Simulation summary

ordered BeTe$_{0.5}$S$_{0.5}$ (I$\bar{4}$2d, #122) by PBEsol, with the gap widened to HSE06's -> electronic permittivity with the gap widened to HSE06's 6.1, static permittivity with the gap widened to HSE06's 7.7
tetragonal germanium oxide by phonons at Γ and the response to a field (r2SCAN+rVV10) -> static permittivity, as AMSET was given it 12.6, polar phonon's effective energy 87 meV
murdochite-type Ni$_6$MnO$_8$, temperature: 300 by Boltzmann equation in r2SCAN+U (remark: without scattering by spins) -> mean lattice thermal conductivity in r2SCAN+U at 300 K 16.63 W/(m K), lattice thermal conductivity in its worst direction at 300 K by the Boltzmann equation in r2SCAN+U 16.63 W/(m K), ratio of the best direction's lattice thermal conductivity to the worst's at 300 K by the Boltzmann equation in r2SCAN+U 1.00
CuPN2 (I-42d) by AMSET without the carriers' screening of phonons (r2SCAN's bands fitted to HSE06's, with spin-orbit coupling) -> share of polar phonons in the pure crystal's scattering of holes at 900 K 95 %, ratio of the best axis's peak power factor with holes at 900 K by AMSET to the worst axis's at that doping 1.6, peak power factor with holes at 900 K by AMSET along the best axis 8.5 μW/(cm K²), conductivity with 10¹⁹ holes per cm³ at 900 K by AMSET 1 S/cm, mobility with 10¹⁹ holes per cm³ at 900 K by AMSET 1 cm²/(V s)